Calculated properties

* PbP2O7 in P21: r²SCAN+rVV10 ΔHf -2.0 eV atom⁻¹
* (2 1 0) cubic perovskite AgZnF₃ surface: r²SCAN+rVV10 electron affinity (semilocal DFT) 5.00 eV, semilocal IP 6.94 eV
* tetragonal CuGaI₄ in I4̄, tetragonal: r²SCAN+rVV10 ΔHf -0.5 eV atom⁻¹
* Ag₃Pd/Pd(111) system at a strain of +2% and a temperature of 150 °C: RPBE min. ΔEex with the 2nd layer 0.15 eV, E_ads(CO) -1.20 eV
* hexagonal RbBaBiF₆ in P6̄, hexagonal: DFT-r2SCAN calculated Eg^dir 5.87 eV
* BaY2Ga6 in P6/mmm, (0001) surface: DFT-PBE vacuum work function 1.8 eV
* monoclinic NaTaTe₂ in Cm, monoclinic: r²SCAN+rVV10 ΔHf -0.6 eV atom⁻¹
* tetragonal LaCuSb₂ in P4/nmm, tetragonal: DFT-r2SCAN ΔHf -0.8 eV atom⁻¹
* tetragonal actinium oxychloride in P4/nmm, tetragonal: DFT-r2SCAN calculated density 7.14 g/cm3, decomposition energy ΔEd (compound minus competing phases) -235 meV atom⁻¹, cohesive energy 6.07 eV atom⁻¹ [experimental value: density = 7.23 g/cm³ (298 K)]
* CuBTe2 in I-42d: r²SCAN+rVV10 net magnetic moment μ 0.0 μ_B/atom
* tetragonal BiHfF₇ in P4₂nm, tetragonal: DFT-r2SCAN ΔHf -3.4 eV atom⁻¹
* ThRhSb in F-43m: r²SCAN+D4 V/N 25 Å³ per atom